Calculated properties

amorphous SiO2 with a surface OH density of 4.1 nm⁻², C atom (in a molecule with no bond to the surface; bonded to 3 H and C) of intact adsorbed EtOH, areal coverage of 0.69 per square nanometer; HSE06 ΔSCF on r²SCAN+rVV10 geometries (remark: not checked against measurements; one small patch, and a learned potential made the glass; the surface is metastable, as it has a lower form); core-level C 1s binding-energy shift (relative to C bonded to 3 H and C in gaseous EtOH) -0.46 eV